DFT results

SbSeCl (space group C2, #5) was studied in rVV10, where its configurational energy (P21/m ordering taken as zero) equals 73.08 meV atom⁻¹.
AgAuS (space group C2/c, #15) was studied in r2SCAN+D4 (remark: doubtful: it includes the strain energy of another functional's geometry), where its configurational energy (P21/m ordering taken as zero) equals 6.636 meV atom⁻¹.
TeAsI (space group C2) was studied in MS1 (remark: doubtful: it includes the strain energy of another functional's geometry), where its configurational energy (P21/m ordering taken as zero) equals 89.18 meV atom⁻¹.
ZrSeTe (space group P3m1, #156) was studied in TM (remark: doubtful: it includes the strain energy of another functional's geometry), where its configurational energy (P21/m ordering taken as zero) equals -9.741 meV atom⁻¹.
Within PET-OMat-S (machine-learned potential), ScBiS₃ (space group P1̄, #2) (P-1 order with 58% unlike pairs) is found to have a configurational energy (P21/m ordering taken as zero) of 14.49 meV atom⁻¹.